Calculated properties

bare TiN(100), surface Ti atom (bonded to 5 N, and to O of the adsorbate; 0.2 Å above the adsorbate-free surface's top heavy atom) beside the adsorbed product of the step H2O → OH* + H* (H2O dissociates at a bond to H), coverage 0.86 per nm² | r²SCAN ΔSCF on r²SCAN+rVV10 geometries (remark: its lab check passed, but had no case like this; the product may have lower forms) | Ti 2p3/2 binding energy shift relative to the substrate peak: 0.87 eV | Ti 2p3/2 core-level shift excluding final-state screening, relative to the same line of the substrate: 0.70 eV | final-state (screening) contribution to the Ti 2p3/2 binding energy shift from the substrate line: 0.17 eV
hydroxylated (001) face of anatase-phase TiO2 bearing 4.7 terminal OH groups per square nanometer, surface Ti atom (bonded to 5 O, and to F of the adsorbate; 1.6 Å below the adsorbate-free surface's top heavy atom; one of 2 alike) beside reacted XeF2 (split into Xe (with no bond to the surface) and 2 × F (on Ti)), coverage 0.78 per nm² | HSE06 ΔSCF on r²SCAN+rVV10 geometries (remark: its lab check passed, but had no case like this; the real surface's full reconstruction is left out; other products may be lower; less sure for a transition metal in a compound) | Ti 2p3/2 binding energy shift relative to the substrate peak: -0.05 eV